orthorhombic YZn₃ [Pnma], crystal structure from r2SCAN, cell edges b, a, c in order of increasing length by r²SCAN with spin–orbit coupling + Boltzmann transport with a constant relaxation time (remark: the same calculation in r2SCAN missed its lab check on Hall coefficients for a constant mean free path) => ordinary Hall coefficient R_0 at 295 K in a weak field parallel to a (negative for electron-like carriers) 5.52 ×10⁻¹⁰ m³/C, ordinary Hall coefficient for B ∥ b and ω_cτ ≪ 1 at 295 K (R_H < 0 for electrons) 1.08 ×10⁻¹⁰ m³/C, 295 K low-field ordinary Hall coefficient (B along c, electrons negative, holes positive) 4.89 ×10⁻¹⁰ m³/C, directional mean of the ordinary Hall coefficient for ω_cτ ≪ 1 at 295 K (R_H < 0 for electrons) 3.83 ×10⁻¹⁰ m³/C
orthorhombic ZrAu₃ [Pmmn], setting with a shortest and b longest by r²SCAN + Boltzmann transport with electron-phonon scattering (remark: this method missed its lab check on Hall coefficients for a constant mean free path; so anisotropic that a polycrystal's value can lie far from the mean) => ordinary Hall coefficient R_0 at 295 K in a weak field parallel to a (negative for electron-like carriers) -2.36 ×10⁻¹⁰ m³/C, ordinary Hall coefficient for B ∥ b and ω_cτ ≪ 1 at 295 K (R_H < 0 for electrons) -1.15 ×10⁻¹⁰ m³/C, 295 K low-field ordinary Hall coefficient (B along c, electrons negative, holes positive) -1.42 ×10⁻¹⁰ m³/C, directional mean of the ordinary Hall coefficient for ω_cτ ≪ 1 at 295 K (R_H < 0 for electrons) -1.64 ×10⁻¹⁰ m³/C, μ_Hall (295 K, e-ph scattering only, from direction-averaged quantities) 5.7 cm² V⁻¹ s⁻¹
B2 CaCd [Pm-3m], r2SCAN structure by r²SCAN + Boltzmann transport with a constant relaxation time (remark: this method missed its lab check on Hall coefficients for a constant mean free path) => ordinary low-field Hall coefficient R_H at 295 K (negative for electrons) -0.045 ×10⁻¹⁰ m³/C
β-calcium digermanide, r2SCAN-optimized geometry by r²SCAN with spin–orbit coupling + Boltzmann transport with a constant relaxation time (remark: the same calculation in r2SCAN missed its lab check on Hall coefficients for a constant mean free path; the mean Hall coefficient's sign depends on the scattering that is assumed) => ordinary Hall coefficient R_0 at 295 K in a weak field parallel to a (negative for electron-like carriers) 60.7 ×10⁻¹⁰ m³/C, 295 K low-field ordinary Hall coefficient (B along c, electrons negative, holes positive) 16.4 ×10⁻¹⁰ m³/C, directional mean of the ordinary Hall coefficient for ω_cτ ≪ 1 at 295 K (R_H < 0 for electrons) 45.9 ×10⁻¹⁰ m³/C
cubic AuGa₂ [Fm3̄m], r2SCAN-optimized geometry by LAK + Boltzmann transport with a constant mean free path (remark: the same calculation in r2SCAN missed its lab check) => ordinary low-field Hall coefficient R_H at 295 K (negative for electrons) 2.05 ×10⁻¹⁰ m³/C
ScRuGe [P-62m], r2SCAN structure by r²SCAN + Boltzmann transport with a constant mean free path (remark: this method missed its lab check; the mean Hall coefficient's sign depends on the scattering that is assumed; the bands' parts of the mean Hall coefficient nearly cancel, so unequal scattering could change even its sign; so anisotropic that a polycrystal's value can lie far from the mean; numerically unsure, as it hardly conducts in one direction) => ordinary Hall coefficient R_0 at 295 K in a weak field parallel to a (negative for electron-like carriers) -6.84 ×10⁻¹⁰ m³/C, 295 K low-field ordinary Hall coefficient (B along c, electrons negative, holes positive) 3.21 ×10⁻¹⁰ m³/C, directional mean of the ordinary Hall coefficient for ω_cτ ≪ 1 at 295 K (R_H < 0 for electrons) -3.49 ×10⁻¹⁰ m³/C
monoclinic YCI [C2/m], crystal structure from r2SCAN, cell edges b, a, c in order of increasing length by PBEsol + Boltzmann transport with a constant mean free path (remark: the same calculation in r2SCAN missed its lab check; without dispersion, so weakly bound layers or chains may lie too far apart; so anisotropic that a polycrystal's value can lie far from the mean; numerically unsure, as it hardly conducts in one direction) => directional mean of the ordinary Hall coefficient for ω_cτ ≪ 1 at 295 K (R_H < 0 for electrons) 25.8 ×10⁻¹⁰ m³/C
hexagonal Re₂N [P6₃/mmc], r2SCAN-optimized geometry by LAK + Boltzmann transport with a constant mean free path (remark: the same calculation in r2SCAN missed its lab check) => ordinary Hall coefficient R_0 at 295 K in a weak field parallel to a (negative for electron-like carriers) -1.87 ×10⁻¹⁰ m³/C, 295 K low-field ordinary Hall coefficient (B along c, electrons negative, holes positive) -2.17 ×10⁻¹⁰ m³/C, directional mean of the ordinary Hall coefficient for ω_cτ ≪ 1 at 295 K (R_H < 0 for electrons) -1.97 ×10⁻¹⁰ m³/C
orthorhombic Ca₂Rh₅B₄ [Fmmm], r²SCAN geometry, a < b < c setting by LAK + Boltzmann transport with a constant relaxation time (remark: the same calculation in r2SCAN missed its lab check on Hall coefficients for a constant mean free path) => ordinary Hall coefficient R_0 at 295 K in a weak field parallel to a (negative for electron-like carriers) 3.99 ×10⁻¹⁰ m³/C, ordinary Hall coefficient for B ∥ b and ω_cτ ≪ 1 at 295 K (R_H < 0 for electrons) 6.93 ×10⁻¹⁰ m³/C, 295 K low-field ordinary Hall coefficient (B along c, electrons negative, holes positive) 4.76 ×10⁻¹⁰ m³/C, directional mean of the ordinary Hall coefficient for ω_cτ ≪ 1 at 295 K (R_H < 0 for electrons) 5.23 ×10⁻¹⁰ m³/C
Li2PdIn [F-43m], r2SCAN structure by PBEsol + Boltzmann transport with a constant mean free path (remark: the same calculation in r2SCAN missed its lab check; the mean Hall coefficient's sign depends on the scattering that is assumed) => ordinary low-field Hall coefficient R_H at 295 K (negative for electrons) -0.061 ×10⁻¹⁰ m³/C
TaNi2 [I4/mmm], r2SCAN structure by r²SCAN + Boltzmann transport with a constant relaxation time (remark: this method missed its lab check on Hall coefficients for a constant mean free path; the lattice has imaginary phonons at 295 K in one or more functionals) => ordinary Hall coefficient R_0 at 295 K in a weak field parallel to a (negative for electron-like carriers) 2.69 ×10⁻¹⁰ m³/C, 295 K low-field ordinary Hall coefficient (B along c, electrons negative, holes positive) 2.20 ×10⁻¹⁰ m³/C, directional mean of the ordinary Hall coefficient for ω_cτ ≪ 1 at 295 K (R_H < 0 for electrons) 2.53 ×10⁻¹⁰ m³/C
B2 RhGa [Pm-3m] by r²SCAN + Boltzmann transport with electron-phonon scattering (remark: this method missed its lab check on Hall coefficients for a constant mean free path) => ordinary low-field Hall coefficient R_H at 295 K (negative for electrons) 1.41 ×10⁻¹⁰ m³/C, μ_Hall (T = 295 K, e-ph scattering only) 12 cm² V⁻¹ s⁻¹
full-Heusler Au₂ScAl, r2SCAN-optimized geometry by r²SCAN + Boltzmann transport with a constant mean free path (remark: this method missed its lab check) => ordinary low-field Hall coefficient R_H at 295 K (negative for electrons) 1.26 ×10⁻¹⁰ m³/C
cubic LiPtIn₂ [Fm3̄m], r2SCAN-optimized geometry by r²SCAN + Boltzmann transport with a constant relaxation time (remark: this method missed its lab check on Hall coefficients for a constant mean free path) => ordinary low-field Hall coefficient R_H at 295 K (negative for electrons) 1.76 ×10⁻¹⁰ m³/C
orthorhombic LuCoGe₂ [Cmcm], geometry optimized at the r²SCAN level, axis convention a < c < b by PBEsol + Boltzmann transport with a constant relaxation time (remark: the same calculation in r2SCAN missed its lab check on Hall coefficients for a constant mean free path; so anisotropic that a polycrystal's value can lie far from the mean) => ordinary Hall coefficient R_0 at 295 K in a weak field parallel to a (negative for electron-like carriers) 2.42 ×10⁻¹⁰ m³/C, ordinary Hall coefficient for B ∥ b and ω_cτ ≪ 1 at 295 K (R_H < 0 for electrons) 0.190 ×10⁻¹⁰ m³/C, 295 K low-field ordinary Hall coefficient (B along c, electrons negative, holes positive) 1.33 ×10⁻¹⁰ m³/C, directional mean of the ordinary Hall coefficient for ω_cτ ≪ 1 at 295 K (R_H < 0 for electrons) 1.31 ×10⁻¹⁰ m³/C
orthorhombic NbReSi [Ima2], after r2SCAN structural relaxation, unit cell with c < a < b by LAK + Boltzmann transport with a constant relaxation time (remark: the same calculation in r2SCAN missed its lab check on Hall coefficients for a constant mean free path; the mean Hall coefficient's sign depends on the scattering that is assumed) => ordinary Hall coefficient R_0 at 295 K in a weak field parallel to a (negative for electron-like carriers) 13.4 ×10⁻¹⁰ m³/C, ordinary Hall coefficient for B ∥ b and ω_cτ ≪ 1 at 295 K (R_H < 0 for electrons) -15.4 ×10⁻¹⁰ m³/C, 295 K low-field ordinary Hall coefficient (B along c, electrons negative, holes positive) -1.55 ×10⁻¹⁰ m³/C, directional mean of the ordinary Hall coefficient for ω_cτ ≪ 1 at 295 K (R_H < 0 for electrons) -1.16 ×10⁻¹⁰ m³/C
tetragonal IrIn₃ [P4₂/mnm], r2SCAN-optimized geometry by HSE06 + Boltzmann transport with a constant relaxation time (remark: the same calculation in r2SCAN missed its lab check on Hall coefficients for a constant mean free path; the mean Hall coefficient's sign depends on the scattering that is assumed) => ordinary Hall coefficient R_0 at 295 K in a weak field parallel to a (negative for electron-like carriers) 3.04 ×10⁻¹⁰ m³/C, 295 K low-field ordinary Hall coefficient (B along c, electrons negative, holes positive) -21.0 ×10⁻¹⁰ m³/C, directional mean of the ordinary Hall coefficient for ω_cτ ≪ 1 at 295 K (R_H < 0 for electrons) -4.98 ×10⁻¹⁰ m³/C
tetragonal Pd₅TlP [P4/mmm], r2SCAN-optimized geometry by r²SCAN with spin–orbit coupling + Boltzmann transport with a constant mean free path (remark: the same calculation in r2SCAN missed its lab check; the mean Hall coefficient's sign depends on the scattering that is assumed) => ordinary Hall coefficient R_0 at 295 K in a weak field parallel to a (negative for electron-like carriers) -3.76 ×10⁻¹⁰ m³/C, 295 K low-field ordinary Hall coefficient (B along c, electrons negative, holes positive) 4.97 ×10⁻¹⁰ m³/C, directional mean of the ordinary Hall coefficient for ω_cτ ≪ 1 at 295 K (R_H < 0 for electrons) -0.850 ×10⁻¹⁰ m³/C
orthorhombic Y₃ReB₇ [Cmcm], geometry optimized at the r²SCAN level, axis convention a < c < b by r²SCAN + Boltzmann transport with a constant mean free path (remark: this method missed its lab check; the mean Hall coefficient's sign depends on the scattering that is assumed; the bands' parts of the mean Hall coefficient nearly cancel, so unequal scattering could change even its sign) => ordinary Hall coefficient R_0 at 295 K in a weak field parallel to a (negative for electron-like carriers) -5.48 ×10⁻¹⁰ m³/C, ordinary Hall coefficient for B ∥ b and ω_cτ ≪ 1 at 295 K (R_H < 0 for electrons) 5.35 ×10⁻¹⁰ m³/C, 295 K low-field ordinary Hall coefficient (B along c, electrons negative, holes positive) 6.79 ×10⁻¹⁰ m³/C, directional mean of the ordinary Hall coefficient for ω_cτ ≪ 1 at 295 K (R_H < 0 for electrons) 2.22 ×10⁻¹⁰ m³/C
rhombohedral Lu₃Pt₄ [R3̄], r2SCAN-optimized geometry by r²SCAN + Boltzmann transport with a constant mean free path (remark: this method missed its lab check; the mean Hall coefficient's sign depends on the scattering that is assumed; the bands' parts of the mean Hall coefficient nearly cancel, so unequal scattering could change even its sign) => ordinary Hall coefficient R_0 at 295 K in a weak field parallel to a (negative for electron-like carriers) 2.91 ×10⁻¹⁰ m³/C, 295 K low-field ordinary Hall coefficient (B along c, electrons negative, holes positive) -1.28 ×10⁻¹⁰ m³/C, directional mean of the ordinary Hall coefficient for ω_cτ ≪ 1 at 295 K (R_H < 0 for electrons) 1.51 ×10⁻¹⁰ m³/C
ZrAl3-type Pd₃In [I4/mmm], r2SCAN-optimized geometry by r²SCAN with spin–orbit coupling + Boltzmann transport with a constant relaxation time (remark: the same calculation in r2SCAN missed its lab check on Hall coefficients for a constant mean free path) => ordinary Hall coefficient R_0 at 295 K in a weak field parallel to a (negative for electron-like carriers) 11.2 ×10⁻¹⁰ m³/C, 295 K low-field ordinary Hall coefficient (B along c, electrons negative, holes positive) 2.19 ×10⁻¹⁰ m³/C, directional mean of the ordinary Hall coefficient for ω_cτ ≪ 1 at 295 K (R_H < 0 for electrons) 8.17 ×10⁻¹⁰ m³/C
rhombohedral Cs₄Au₇Sn₂ [R3̄m], r2SCAN-optimized geometry by LAK + Boltzmann transport with a constant mean free path (remark: the same calculation in r2SCAN missed its lab check; a component's sign depends on the scattering that is assumed) => ordinary Hall coefficient R_0 at 295 K in a weak field parallel to a (negative for electron-like carriers) 0.522 ×10⁻¹⁰ m³/C, 295 K low-field ordinary Hall coefficient (B along c, electrons negative, holes positive) -34.6 ×10⁻¹⁰ m³/C, directional mean of the ordinary Hall coefficient for ω_cτ ≪ 1 at 295 K (R_H < 0 for electrons) -11.2 ×10⁻¹⁰ m³/C
rock salt tantalum(IV) carbide [Fm3̄m], r2SCAN-optimized geometry by r²SCAN + Boltzmann transport with a constant mean free path (remark: this method missed its lab check) => ordinary low-field Hall coefficient R_H at 295 K (negative for electrons) -0.961 ×10⁻¹⁰ m³/C
cubic yttrium dodecaboride [Fm3̄m], r2SCAN-optimized geometry by HSE06 + Boltzmann transport with a constant mean free path (remark: the same calculation in r2SCAN missed its lab check) => ordinary low-field Hall coefficient R_H at 295 K (negative for electrons) -4.75 ×10⁻¹⁰ m³/C